formula  system  theory  remark  result
NH₂- and NH-containing a-Si₃N₄ in a rearranged atomic configuration  one impact of a neutral 25 eV He atom, incident along the normal, on a line that passes 1.12 Å from N 4.2 Å below the top and 0.41 Å from Si 5.2 Å below the top, slab at 0 K, depths below the host's highest atom, negative above it  r2SCAN molecular dynamics  the pseudopotentials make the closest collision's repulsion too low; one trajectory, not a mean; a learned potential made the glass  total kinetic energy of the slab atoms after 11.7 fs 0.02 eV; total kinetic energy of the slab atoms after 13.7 fs 0.27 eV; total kinetic energy of the slab atoms after 17 fs 2.04 eV; total kinetic energy of the slab atoms after 21.9 fs 4.66 eV; total kinetic energy of the slab atoms after 31.2 fs 3.64 eV; total kinetic energy of the slab atoms after 44 fs 5.09 eV
pristine TiN(100)  one impact of a neutral 25 eV Ar atom, incident along the normal, aimed at a point 0.1 Å from the middle of the widest gap between the top atoms, on a line that passes 1.40 Å from N at the top and 1.58 Å from N at the top, slab at 0 K, depths below the host's highest atom, negative above it  r2SCAN molecular dynamics  one trajectory, not a mean  total kinetic energy of the slab atoms after 37.1 fs 7.88 eV; total kinetic energy of the slab atoms after 78.8 fs 5.71 eV; total kinetic energy of the slab atoms after 101.3 fs 6.29 eV; total kinetic energy of the slab atoms after 118.1 fs 12.01 eV; total kinetic energy of the slab atoms after 149.3 fs 12.64 eV; total kinetic energy of the slab atoms after 163.5 fs 5.11 eV
α-quartz SiO₂(0001) bearing 9.7 nm⁻² geminal silanols, OH-to-Cl exchanged at 6.3 nm⁻²  one impact of a neutral 50 eV Ar atom, incident along the normal, on a line that passes 1.52 Å from Cl 0.7 Å above the top and 1.33 Å from O 2.2 Å below the top, slab at 0 K, depths below the host's highest atom, negative above it  r2SCAN molecular dynamics  the total energy wasn't well conserved; one trajectory, not a mean  total kinetic energy of the slab atoms after 0.8 fs 0.00 eV; total kinetic energy of the slab atoms after 5 fs 0.00 eV; total kinetic energy of the slab atoms after 9.2 fs 0.00 eV; total kinetic energy of the slab atoms after 13.4 fs 0.08 eV; total kinetic energy of the slab atoms after 17.7 fs 0.99 eV; total kinetic energy of the slab atoms after 22.2 fs 3.81 eV
clean (1̄11) surface of monoclinic HfO₂  one impact of a neutral 5 eV H atom, incident along the normal, on a line that passes 0.80 Å from O 1.2 Å below the top and 1.59 Å from Hf 1.2 Å below the top, slab at 0 K, depths below the host's highest atom, negative above it  r2SCAN molecular dynamics  the total energy wasn't well conserved; one trajectory, not a mean  total kinetic energy of the slab atoms after 14.6 fs 0.31 eV; total kinetic energy of the slab atoms after 17.1 fs 0.29 eV; total kinetic energy of the slab atoms after 31.1 fs 0.37 eV; total kinetic energy of the slab atoms after 46.7 fs 0.40 eV; total kinetic energy of the slab atoms after 87.5 fs 0.99 eV; total kinetic energy of the slab atoms after 152.1 fs 1.46 eV